a-SiO2 with a surface OH coverage of 4.1 per nm², reaction O-[C3H9Si]* + Mo(NtBu)2(NMe2)2 → O-Mo(NtBu)2(NMe2)* + [C3H9Si]NMe2 (Mo(NtBu)2(NMe2)2 = bis(tert-butylimido)bis(dimethylamido)molybdenum) at a full inhibitor layer of (dimethylamino)trimethylsilane (bound by SiMe3(NMe2) + H* → SiC3H9* + C2H7N; 2.8 per nm²), less one molecule per cell,, 1.45 nm² supercell, gas pressure 10 Pa | transition-state theory on optB88-vdW//r2SCAN+rVV10 (remark: not checked against measurements; an unconfirmed saddle; one patch of a glass that a learned potential made; the slab has a lower form; with estimated vibrations) | lg(r_net / s⁻¹) per site, competing pathways excluded, T = 150 °C: -20.3 | lg(r_net / s⁻¹) per site, competing pathways excluded, T = 250 °C: -17.3 | lg(r_net / s⁻¹) per site, competing pathways excluded, T = 350 °C: -15.2